DFT results

[r²SCAN+U] tetragonal Rb₂MnCl₂F₂ (I4/mmm): K/G = 2.08, longitudinal sound velocity vL = 3.74 km/s, transverse acoustic velocity = 2.02 km/s, average speed of sound = 2.26 km/s, Debye temperature = 238 K, minimum lattice thermal conductivity κ_min = 0.54 W/m·K